First-principles data

Compound	Space group	System	Method	Result
CaRh3SrZn	R3m	-	DFT-LDA	calculated bandgap energy 0.00 eV
CeSnO4	P4/mmm	-4.5% biaxial strain in the (001) plane, other dimensions held	HISS	lowest zone-centre optic mode frequency (negative when imaginary) -292.1 cm^-1